Simulation summary

Within rev-vdW-DF2, V2Pd in Fmmm is found to have a theoretical energy band gap of 0.0 eV.
Cu$_{2}$ZnSiSSe$_{3}$ in Cm, monoclinic (+1.6% biaxial strain in the (001) plane) was studied in HSE06, where its theoretical E$_{g}$ (direct) equals 1.665 eV, its strain energy per atom equals 2.884 meV atom⁻¹ and its average in-plane normal stress (+ tensile, − compressive) equals 1.372 GPa.
Fe$_{3}$PdO in Pm$\bar{3}$m, cubic was studied in r2SCAN, where its volume per atom equals 12 A^3/atom.
Within optB88-vdW, AuCuGa$_{2}$Te$_{4}$ in I$\bar{4}$2m, tetragonal (remark: doubtful: the pseudopotential, basis or grid may have caused an error; without LO-TO splitting) is found to have a highest-frequency Γ mode without LO–TO splitting of 225 cm-1.